Computed values

Formula, Symmetry, System, Theory, Electron work function [eV]
TaGaAs, C2, "(001) surface, 4.5 Å film", DFT (PBEsol), 3.97
C54 TiGe2, Fddd, "(100)-oriented surface, 11.2 Å film", DFT (PBEsol), 4.09
TiNiCuZn, P4mm, "(110)-oriented surface, 8.6 Å film", DFT (PBE), 4.21
B2 RuAl, Pm-3m, "(110) surface, 12.6 Å film", DFT (PBEsol), 4.81